{"formula": "mercury cadmium sulfide (Hg2CdS3)", "sg": "Cmc21, #36", "case": "(110)-oriented surface, HgCdS2 termination above Hg2S2", "xc": "r²SCAN+rVV10", "theoretical energy gap at the surface [eV]": 0.41}
{"formula": "CH5B9Br5Cs (101)", "sg": "P4/nmm, #129", "case": "H termination above H", "xc": "r²SCAN+rVV10", "theoretical energy gap at the surface [eV]": 3.76}
{"formula": "barium yttrium scandium sulfide (Ba3YScS6)", "sg": "R-3c, #167", "case": "(12-32)-oriented surface, YS (out of Y2S3) termination above S", "xc": "r²SCAN+rVV10", "theoretical energy gap at the surface [eV]": 2.14}
{"formula": "Na2Ni(SO4)2·4H2O (010)", "sg": "P21/c, #14", "case": "O termination above O, S (out of SO), OH, O (out of SO), H, OH and Na", "xc": "r²SCAN+U", "theoretical energy gap at the surface [eV]": 3.10}
{"formula": "In2STe2 (110)", "sg": "Imm2, #44", "case": "Te termination above In", "xc": "r²SCAN+rVV10", "theoretical energy gap at the surface [eV]": 1.32}
{"formula": "LaAs2 (lanthanum diarsenide)", "sg": "P21/c, #14", "case": "(102)-oriented surface, LaAs2 termination above LaAs2", "xc": "r²SCAN+rVV10", "theoretical energy gap at the surface [eV]": 0.00}
{"formula": "strontium copper rhodium oxide (Sr3CuRhO6)", "sg": "C2/c, #15", "case": "(11-1)-oriented surface, Sr termination above Sr and 2 O", "xc": "r2SCAN meta-GGA", "theoretical energy gap at the surface [eV]": 0.20}
{"formula": "lithium beryllium phosphide (LiBeP)", "sg": "P4/nmm, #129", "case": "(001)-oriented surface, Li termination above P", "xc": "r2SCAN meta-GGA", "theoretical energy gap at the surface [eV]": 1.52}
{"formula": "tetragonal calcium chloride (110)", "case": "Cl termination above Ca2Cl2", "xc": "r²SCAN+rVV10", "theoretical energy gap at the surface [eV]": 5.42}
{"formula": "yttrium scandium nitride (YScN2)", "sg": "P4/mmm, #123", "case": "(110)-oriented surface, YScN2 termination above YScN2", "xc": "r2SCAN meta-GGA", "theoretical energy gap at the surface [eV]": 0.43}
{"formula": "K3SmAs2S8", "sg": "C2/c", "case": "(11-1) surface, ending in K over half a plane of K and 3 S", "xc": "r²SCAN+rVV10", "remark": "4f levels left out", "theoretical energy gap at the surface [eV]": 2.00}
{"formula": "BeP2 (beryllium diphosphide)", "sg": "P41212, #92", "case": "(111)-oriented surface, BeP2 termination above 3 P", "xc": "r2SCAN meta-GGA", "theoretical energy gap at the surface [eV]": 0.98}
{"formula": "BaIn2Te2S2", "sg": "Cccm", "case": "(010) surface, ending in half a plane of Ba over S", "xc": "r²SCAN+rVV10", "theoretical energy gap at the surface [eV]": 2.01}
{"formula": "double perovskite O6SbSr2Tm (010)", "case": "O termination above O and SrO", "xc": "r2SCAN meta-GGA", "remark": "4f levels left out", "theoretical energy gap at the surface [eV]": 2.67}
{"formula": "dysprosium molybdenum boride (DyMoB4)", "sg": "Pbam, #55", "case": "(211)-oriented surface, DyMoB4 termination above DyMoB4", "xc": "r2SCAN meta-GGA", "remark": "4f levels left out", "theoretical energy gap at the surface [eV]": 0.00}
{"formula": "N2Pr4Te3 (011)", "sg": "Pnma, #62", "case": "Te termination above Pr", "xc": "r²SCAN+rVV10", "remark": "4f levels left out", "theoretical energy gap at the surface [eV]": 0.97}
{"formula": "lanthanum copper oxide (LaCuO2)", "sg": "P63/mmc, #194", "case": "(10-12)-oriented surface, half a plane of O termination above half a plane of O and CuO", "xc": "r2SCAN meta-GGA", "theoretical energy gap at the surface [eV]": 2.44}
{"formula": "NH4NaMnP2O7·3H2O (010)", "sg": "Cc, #9", "case": "H termination above 2 H", "xc": "r²SCAN+U", "theoretical energy gap at the surface [eV]": 4.01}
{"formula": "silver bismuth zirconium sulfide (AgBiZrS4)", "sg": "Imma, #74", "case": "(010)-oriented surface, half a plane of Bi termination above S", "xc": "r2SCAN meta-GGA", "theoretical energy gap at the surface [eV]": 0.92}
{"formula": "tantalum molybdenum oxide (Ta2MoO6)", "sg": "C2/m, #12", "case": "(100)-oriented surface, Mo termination above O", "xc": "r2SCAN meta-GGA", "theoretical energy gap at the surface [eV]": 0.28}
{"formula": "FNbO7Ta2 (100)", "sg": "Cmmm, #65", "case": "2 O termination above Ta2NbO3F", "xc": "r2SCAN meta-GGA", "theoretical energy gap at the surface [eV]": 2.11}
{"formula": "Ca4O20Si4Ti3Zr (01-1)", "sg": "P-1, #2", "case": "O termination above O and Ca2Si2O2", "xc": "r2SCAN meta-GGA", "theoretical energy gap at the surface [eV]": 2.63}
{"formula": "Na2Mg2NiH6", "sg": "Pnma", "case": "(110) surface, ending in NaH over NaMg2H2", "xc": "r2SCAN meta-GGA", "theoretical energy gap at the surface [eV]": 1.70}
{"formula": "K3BS3", "sg": "P21/c", "case": "(001) surface, ending in K over KS", "xc": "r²SCAN+rVV10", "theoretical energy gap at the surface [eV]": 3.00}
{"formula": "CaSeO4 (calcium selenate)", "sg": "Cmce, #64", "case": "(110)-oriented surface, O termination above O and CaSe", "xc": "r2SCAN meta-GGA", "theoretical energy gap at the surface [eV]": 4.28}
{"formula": "AgPdAuF6", "sg": "P42nm", "case": "(110) surface, ending in F over 2 F", "xc": "r2SCAN meta-GGA", "theoretical energy gap at the surface [eV]": 0.57}
{"formula": "TiS2 (titanium(IV) sulfide)", "sg": "R-3m, #166", "case": "(0001)-oriented surface, S termination above Ti", "xc": "r²SCAN+rVV10", "theoretical energy gap at the surface [eV]": 0.16}
{"formula": "2H-MoTe2", "sg": "P63/mmc", "case": "(0001) surface, ending in Te over Mo", "xc": "r²SCAN+rVV10", "theoretical energy gap at the surface [eV]": 0.87}
{"formula": "Co3V2O8 (cobalt orthovanadate)", "sg": "Cmc21, #36", "case": "(110)-oriented surface, O termination above half a plane of O and CoVO", "xc": "r²SCAN+U", "theoretical energy gap at the surface [eV]": 2.19}
{"formula": "magnesium vanadium nitride (Mg2VN3)", "sg": "C2/c, #15", "case": "(110)-oriented surface, Mg termination above N and Mg", "xc": "r2SCAN meta-GGA", "theoretical energy gap at the surface [eV]": 0.72}
{"formula": "Nd2CoMnO6", "sg": "P21/c", "case": "(10-1) surface, ending in O over O, O and Nd2CoMn", "xc": "r²SCAN+U", "remark": "4f levels left out", "theoretical energy gap at the surface [eV]": 1.08}
{"formula": "BiPO4 (bismuth(III) phosphate)", "sg": "P21/m, #11", "case": "(010)-oriented surface, O termination above BiPO2", "xc": "r2SCAN meta-GGA", "theoretical energy gap at the surface [eV]": 4.27}